Calculated properties

compound	system	theory	remark	frozen-atom removal energy (to take neutral SiHF2 far away with every atom frozen) [eV]
H-passivated Si(111) (initially one H per top-layer Si) with HF added at a coverage of 1.7 nm⁻²	recoil ejection of SiHF2 from the surface, center-of-mass impulse on SiHF2 along the outward normal, with its Si atom 0.65 Å below the highest atom and 1 Si-Si bond to the substrate, cell area 1.15 nm², T = 0 K	RPBE on r2SCAN geometries	the same calculation in r2SCAN missed its lab check on differences between elements' cohesive energies	2.60